{"formula": "Mg2Sc3MnS8", "sg": "No. 166", "xc": "TM", "density of states within about 0.4 eV of the Fermi level [states/eV per atom]": 0.147, "spin polarisation near the Fermi level [%]": 99.59, "largest spin moment on one atom [μB]": 3.780}
{"formula": "Hf3Ta3Zr2V", "sg": "No. 146", "xc": "DFT-PBEsol", "density of states within about 0.4 eV of the Fermi level [states/eV per atom]": 1.297, "energy of mixing from HfTaZr and HfTaV in the P3m1 structure [meV/atom]": -21.54}
{"formula": "NiAs-type scandium monotelluride", "case": "Ti replacing Sc (Ti_Sc), 1/18 substitution", "xc": "DFT-PBEsol", "density of states within about 0.4 eV of the Fermi level [states/eV per atom]": 0.796, "spin polarisation near the Fermi level [%]": 1.22, "net spin moment of the cell [μB]": 1.093, "largest spin moment on one atom [μB]": 0.919}
{"formula": "platinum ditelluride (PtTe2)", "sg": "No. 12", "case": "Nb replacing Pt (Nb_Pt), 1/12 substitution", "xc": "r2SCAN+D3(BJ)", "density of states within about 0.4 eV of the Fermi level [states/eV per atom]": 0.319}
{"formula": "W2Ru3Co3", "sg": "No. 187", "case": "neutral W vacancy (V_W) (site 1 of 2), 24-atom supercell", "xc": "mBEEF", "density of states within about 0.4 eV of the Fermi level [states/eV per atom]": 0.856, "spin polarisation near the Fermi level [%]": -20.45, "net spin moment of the cell [μB]": 13.54, "largest spin moment on one atom [μB]": 1.658}
{"formula": "Ir2Zn2B", "sg": "No. 127", "case": "neutral Zn vacancy (V_Zn), 40-atom supercell", "xc": "r2SCAN+SOC", "density of states within about 0.4 eV of the Fermi level [states/eV per atom]": 0.332}
{"formula": "Zn2Al7", "sg": "P-31m", "case": "Ni substituting for Zn, 1 in 6", "xc": "DFT (LDA)", "remark": "doubtful", "density of states within about 0.4 eV of the Fermi level [states/eV per atom]": 0.344}
{"formula": "NbMo2Pt4Al4", "sg": "No. 8", "case": "neutral Pt vacancy (V_Pt) (next to 2 Al, 2 Mo, 2 Nb and 6 Pt), 33-atom supercell", "xc": "r2SCAN+rVV10", "remark": "doubtful: the average over energy may be far from the value at the Fermi level itself, and can even change the other way", "density of states within about 0.4 eV of the Fermi level [states/eV per atom]": 0.599}